First-principles data

Q: What does PBE0@PBE give for cinnabar-type HgSe in #154?
A: The calculated minimum direct energy gap is 2.040 eV.
When HgSe (F-43m) is measured, the band gap is 0.0 eV (zero-gap material).